| crystal | symmetry | system | theory | computed band gap [eV] |
|---|---|---|---|---|
| monoclinic Cu2Ni2Zn4SiGe | P2/m, #10 | - | HSEsol | 0.00 |
| hexagonal CaZnPH(11-20) slab | P63mc, #186 | 4.0 Å thick film | PBEsol | 1.93 |
| monoclinic RbKBi2O4 | C2, #5 | - | HSE06 | 3.05 |
| tetragonal V5Cr4Zn(101) slab | P4/mmm, #123 | 8.6 Å thick film | r2SCAN+rVV10 | 0.00 |